Ru2NiAl3 [P-3m1], +4.5% biaxial strain in the (0001) plane, other dimensions held
functional: DFT (PBEsol)
softest optical mode frequency at q = 0 (negative if unstable): 147.5 cm⁻¹

monoclinic Sr2La2O2Te3 [#12]
functional: hybrid DFT (HSE06)
remark: without LO-TO splitting
maximum zone-center phonon frequency (no LO-TO splitting): 537 cm⁻¹

monoclinic WPt5 [#10]
functional: DFT (PBEsol)
volume per atom: 15.1 Å^3/atom

tetragonal Ag2CuAsS4 [#82]
functional: PET-OMAD-S (machine-learned potential)
heat of formation: -0.13 eV/atom